Computed values

formula  symmetry  case  theory  surface formation energy [J m-2]
GdRu4Sn4Sb2(110) surface  I-42m  -  DFT (r2SCAN)  1.36
Hf5N2  C2/c  (100) surface  r2SCAN+rVV10  2.59